Computed values

Compound, System, Theory, Net spin on the atom (in its Voronoi cell) [electrons]
diamond cubic elemental silicon, "zinc-vacancy pair (Zn(Si)–v(Si)), charge -2, spin 1, about C3v symmetry, nucleus: Si with 3 Si at 2.37 Å, with the most spin, mean of 3 alike", r²SCAN on HSE06 geometries, 0.349